{"compound": "YPd9Ga2", "space_group": "P4/mmm, tetragonal", "method": "r2SCAN meta-GGA", "remark": "metallic, and in good metals electrons carry most of the heat", "Pugh's ductility index (B/G)": 3.44, "speed of longitudinal sound waves [km s⁻¹]": 4.58, "shear-wave speed cs [km s⁻¹]": 2.09, "mean sound speed [km s⁻¹]": 2.36, "Debye temperature θD [K]": 282, "minimum phonon thermal conductivity [W/mK]": 0.78}
{"compound": "Ca4InSnP2", "space_group": "Amm2, orthorhombic", "method": "r²SCAN+rVV10", "remark": "metallic, and in good metals electrons carry most of the heat", "Pugh's ductility index (B/G)": 1.84, "speed of longitudinal sound waves [km s⁻¹]": 4.29, "shear-wave speed cs [km s⁻¹]": 2.41, "mean sound speed [km s⁻¹]": 2.68, "Debye temperature θD [K]": 262, "minimum phonon thermal conductivity [W/mK]": 0.55}